Computed values

Formula & Case & Theory & Remark & Result \\
\hline
interstitial F at the coincidence interface of NiAl(110) with Ta-terminated WC-type TaN(0001) & 1 solute per 1.51 nm², 13:20 surface unit cell match, twist angle 16.1°, TaN strain 1.5% and -0.6% & r²SCAN & not checked against measurements; an idealized interface, with no sites tried inside the TaN; the host has moments that may be an artifact; the conductor would break within itself first & energy to move a solute from an interstitial site in bulk NiAl to the TaN fracture surface (negative if bound) -5.32 eV \\
interstitial N at the coincidence interface of NiAl(110) with Si-terminated 3C-SiC(111) & one solute atom per 1.16 nm², matched at 10:14 surface cells, rotated by 10.9°, SiC strained by 1.4% and -0.6% & r²SCAN & not checked against measurements; an idealized interface, with no sites tried inside the SiC; includes a transfer of charge that parted faces wouldn't have & energy to move a solute from an interstitial site in bulk NiAl to the SiC fracture surface (negative if bound) -2.67 eV \\
interstitial N at the metastable form of the coincidence interface of NiAl(110) with N-terminated wurtzite AlN(000-1) & 1 solute per 0.93 nm², 8:11 surface unit cell match, twist angle 12.4°, AlN strain 3.7% and -2.7% & r²SCAN & not checked against measurements; an idealized interface, with no sites tried inside the AlN; the clean interface may be only metastable; the conductor would break within itself first; the fracture surfaces are metastable & free-surface segregation energy from an interstitial site in bulk NiAl (negative if bound), solute on the NiAl fracture surface -2.21 eV \\
interstitial C at the coincidence interface of NiAl(110) with two sheets of graphene & 1 solute atom/1.04 nm², supercell matching 9:20 surface cells, rotation θ = 30°, ε(graphene) = 0.8%, -1.2% & r²SCAN+rVV10 & not checked against measurements; an idealized interface, with no sites tried inside the graphene; may not be fully relaxed & free-surface segregation energy from an interstitial site in bulk NiAl (negative if bound) (solute on the graphene fracture surface) 3.46 eV \\